Simulation summary

V3Co4NiSi4 (Pm), -0.8% equibiaxial strain in (001) by PBE → total magnetic moment per atom 0.13 μB per atom
Hf2Nb2CrN5 (R3m) by PBEsol → total magnetic moment per atom 0.20 μB per atom
RuFe5Pt2 (Cmmm), +2.25% shear strain between [100] and [010] by revPBE → total magnetic moment per atom 1.80 μB per atom
MnZrO3 (R-3) by HSE06 → total magnetic moment per atom 0.00 μB per atom
W2VN3 (P-6), on the lattice of Ta2VN3 by optB88-vdW (remark: doubtful) → total magnetic moment per atom 0.14 μB per atom
Fe2Co6NiSi3 (I4/mmm), -2% [100] uniaxial strain by PBEsol → total magnetic moment per atom 1.00 μB per atom
WTiS3Te (P3m1) by PBE+D3(BJ) → total magnetic moment per atom 0.06 μB per atom
Rb7CrAs4 (Pmn21) by PBE → total magnetic moment per atom 0.08 μB per atom